polar orthorhombic hafnium oxide (Pca21), aluminum–scandium defect pair (Al_Hf–Sc_Hf), charge -1, spin 1/2, about C1 symmetry, nucleus: Sc with 7 O at 2.04 to 2.57 Å, part of the defect, 2.57 Å from the atom with the most spin | r²SCAN on HSE06 geometries (remark: transition-metal guests' couplings missed their lab check; this charge is never the stable one; the electron may be partly the host's own) | Fermi contact hyperfine coupling of ⁴⁵Sc -5.73 MHz | anisotropic hyperfine constant b of ⁴⁵Sc (A∥ = a + 2b) 1.17 MHz
4H-SiC (P63mc), Ga on Si's site next to Sc on Si's site, 4H polytype, charge -1, spin 1/2, on the hexagonal site of Si and the quasi-cubic site of Si, about Cs symmetry, nucleus: Sc with 4 C at 2.10 to 2.17 Å, part of the defect, 2.12 Å from the atom with the most spin | DD-PBE0 on HSE06 geometries (remark: transition-metal guests' couplings missed their lab check) | Fermi contact hyperfine coupling of ⁴⁵Sc 28.5 MHz | anisotropic hyperfine constant b of ⁴⁵Sc (A∥ = a + 2b) 31.5 MHz
hafnium silicate (I41/amd), scandium dopant on a hafnium site (Sc_Hf), charge +1, spin 1, about C1 symmetry, nucleus: Sc with 8 O at 2.05 to 2.77 Å, part of the defect, 2.29 Å from the atom with the most spin | PBEsol on HSE06 geometries (remark: transition-metal guests' couplings missed their lab check; a lower, rearranged state exists) | Fermi contact hyperfine coupling of ⁴⁵Sc -4.11 MHz | anisotropic hyperfine constant b of ⁴⁵Sc (A∥ = a + 2b) -0.19 MHz